Simulation summary

The neutral lead vacancy (next to 3 Se and 3 Te) in Pb3SeTe2 (space group P-3m1) (24-atom supercell, referenced to the pure elements) was studied in SevenNet-l3i5 (machine-learned potential), where its E_f equals 1.4 eV.
Within AM05, a neutral phosphorus-on-boron antisite defect (next to 3 N and 1 P) in B2NP (space group R3m) (28-atom supercell, referenced to the pure elements) (remark: doubtful: it includes the strain energy of another functional's geometry) is found to have an E_f of 1.9 eV.
Within SevenNet-0 (machine-learned potential), a neutral germanium-on-tin antisite defect (4-fold site) in GeSn5N8 (space group F-43m) (28-atom supercell, referenced to the pure elements) is found to have an E_f of 0.0 eV.
Within PBEsol, the neutral silicon vacancy (site 5 of 6) in Ge3Si6C (space group Cm) (30-atom supercell, referenced to the pure elements) is found to have an E_f of 2.1 eV.
Neutral interstitial sulfur in MoReS2Se2 (space group P1) (24-atom supercell, referenced to the pure elements) was studied in r²SCAN (remark: doubtful: it includes the strain energy of another functional's geometry), where its E_f equals 3.3 eV.
Within MACE-MPA-0+D3(BJ) (machine-learned potential), the neutral tellurium vacancy (next to 3 W) in MoWS2Te2 (space group P3m1) (24-atom supercell, referenced to the pure elements) is found to have an E_f of 1.6 eV.
A neutral Bi interstitial in half-Heusler YNiBi (space group F-43m) (24-atom cell, from the pure elements) was studied in r²SCAN (remark: doubtful: it includes the strain energy of another functional's geometry), where its E_f equals 5.9 eV.
Within PBE+D4, a neutral B vacancy (site 2 of 2) in GaAl3B2As6 (space group Cm) (36-atom cell, from the pure elements) (remark: doubtful: it includes the strain energy of another functional's geometry) is found to have an E_f of 1.3 eV.
A neutral nitrogen-on-carbon antisite defect (next to 2 Nb and 4 Ti) in Ti2NbCN2 (space group Amm2) (24-atom supercell, referenced to the pure elements) was studied in SevenNet-l3i5 (machine-learned potential), where its E_f equals -1.3 eV.
Neutral oxygen at an interstitial site in rock-salt zirconium nitride (32-atom supercell, Zr-rich conditions) was studied in SevenNet-l3i5 (machine-learned potential), where its E_f equals -0.4 eV.
Within SevenNet-0 (machine-learned potential), the neutral scandium vacancy (site 2 of 2) in Sc3InN4 (space group R-3m) (32-atom supercell, referenced to the pure elements) is found to have an E_f of 7.1 eV.
The neutral nitrogen vacancy (next to 3 Ga and 1 In) in InGa2Al2N5 (space group Cm) (30-atom supercell, referenced to the pure elements) was studied in PBEsol (remark: doubtful: it relaxed to a cell whose proportions differ from the given one's by over 8%), where its E_f equals 3.2 eV.
Within PET-MAD-S 1.6 (machine-learned potential), the neutral silicon vacancy (next to 4 C) in Si4C3Ge (space group P-4m2) (32-atom supercell, referenced to the pure elements) is found to have an E_f of 4.8 eV.
A neutral platinum-on-magnesium antisite defect (next to 4 Li, 1 Ni and 3 Pt) in Li2Mg4PtNi (space group R-3m) (32-atom supercell, referenced to the pure elements) was studied in PBE, where its E_f equals -0.4 eV.
Within PBE, a neutral O interstitial in Ba2MnO3 (space group C2/c) (24-atom cell, from the pure elements) (remark: not the ground state; doubtful) is found to have an E_f of -2.8 eV.
Within PBE, the neutral bismuth vacancy in Na6TlBi (space group R-3m) (32-atom supercell, referenced to the pure elements) (remark: doubtful: it includes the strain energy of another functional's geometry) is found to have an E_f of 1.8 eV.